Calculated properties

alpha-cristobalite SiO2 (101) surface carrying 4.9 × 10¹⁴ single silanols/cm², band of the bend of OH bonded to Si (the lower in wavenumber of 2 such; one mode per cell) at the reacting site after the step O-SiMe3* + ZrCp(NMe2)3 → O-Zr(C5H5)(NMe2)2* + SiMe3(NMe2) (earlier: SiMe3(NMe2) binds at O-H and loses NMe2 as HNMe2), 1.6 nm² cell by r2SCAN+rVV10 (remark: not checked against measurements; the product may have lower forms) => infrared intensity I_⊥ (per cell, field perpendicular to the surface plane) 3.2 km/mol